First-principles data

Crystal  Symmetry  System  Method  Remark  Isotropic ⁴⁷Ti hyperfine coupling a [MHz]  Axial ⁴⁷Ti hyperfine coupling b (A∥ = a + 2b) [MHz]
rutile TiO2  P42/mnm  Mo on Ti's site, charge +1, spin 1/2, about Cs symmetry, nucleus: Ti with 6 O at 1.94 to 2.01 Å, 3.6 Å from the atom with the most spin, mean of 2 alike  HSE  hardly checked against measurements for such a metal; its structure isn't quite that of the measured centre  -3.68  -0.49